Computed values

Compound  Symmetry  Functional  Remark  Magnetic moment [μB per atom]
Sr$_{2}$GaSbO$_{6}$  C2/m  r2SCAN+rVV10  -  0.00
B1 barium monosulfide  -  r2SCAN+rVV10  -  0.00
Zn$_{2}$AlO$_{2}$N  Cmc2$_{1}$  HSE06+D3  -  0.00
RhCd$_{8}$In$_{15}$Ge$_{8}$As$_{32}$  P1  r2SCAN+rVV10  -  0.00
Mg$_{2}$ZnWO$_{6}$  R3  HSE06  -  0.00
orthorhombic elemental iodine  -  r2SCAN+rVV10  -  0.00
Sr9Cu2Zn4O14  C2/m  HSE06  -  0.00
Pd4InAs  Pmc21  r²SCAN  -  0.00
Sr$_{15}$Ge$_{16}$RuO$_{48}$  I4mm  r²SCAN  the magnetic order is undecided  0.05
Li$_{3}$Bi$_{5}$(PO$_{4}$)$_{6}$  P1  HSE06  -  0.00
Na2Mo2O5(SeO3)2  C2/c  HSE06  -  0.00
2H delafossite AuAlO$_{2}$  -  r2SCAN+U+rVV10  -  0.00
Na$_{2}$MnSe$_{2}$  Ibam  r²SCAN  -  0.00
Nd2Ti2O7  Fd-3m  r²SCAN  4f moments left out  0.00
SrRh2As2  I4/mmm  r²SCAN  -  0.00
Tm$_{3}$PtAg$_{2}$  P$\bar{3}$m1  r2SCAN+rVV10  4f moments left out  0.00
CuPdAsSe2  P21/c  r²SCAN  -  0.00
InIrO4  P21/c  r²SCAN  -  0.00
Zr$_{2}$V$_{3}$Si$_{4}$  Pnma  r²SCAN  -  0.00
Cu$_{2}$HgSnSe$_{3}$S  Cm  r2SCAN+rVV10  -  0.00
V$_{12}$PtGe$_{3}$  Pmmm  r²SCAN  the magnetic order is undecided  0.00
PbBiO(PO$_{4}$)  P$\bar{1}$  r²SCAN  -  0.00
K$_{4}$Hf$_{5}$O$_{12}$  P$\bar{3}$m1  HSE06  -  0.00
HfRhSi  Pnma  PBEsol  -  0.00